First-principles data

According to PET-OMAD-S (machine-learned potential), NbAgSi2 [P4/nmm] has a modulus of rigidity (Hill average) of 67.09 GPa, a Hill-averaged Young's modulus of 175.1 GPa, a second-order elastic constant C11 of 226.9 GPa, a second-order elastic constant C12 of 165.9 GPa, a second-order elastic constant C13 of 96.84 GPa and a second-order elastic constant C33 of 197.3 GPa.

At the PBE level, SnSi [Pmma] shows a modulus of rigidity (Hill average) of 33.27 GPa and a Hill-averaged Young's modulus of 82.88 GPa.

According to MACE-MPA-0 (machine-learned potential), ZnIn2SiO6 [P-6m2] has a modulus of rigidity (Hill average) of 31.19 GPa, a Hill-averaged Young's modulus of 83.42 GPa, a second-order elastic constant C11 of 194.9 GPa, a second-order elastic constant C12 of 150.6 GPa, a second-order elastic constant C13 of 60.01 GPa and a second-order elastic constant C33 of 60.58 GPa.

At the PET-MAD-S 1.6 (machine-learned potential) level, HfZrC2 [P4/mmm] shows a modulus of rigidity (Hill average) of 166.1 GPa, a Hill-averaged Young's modulus of 393.6 GPa, a second-order elastic constant C11 of 418.8 GPa, a second-order elastic constant C12 of 125.8 GPa, a second-order elastic constant C13 of 80.66 GPa and a second-order elastic constant C33 of 462.3 GPa.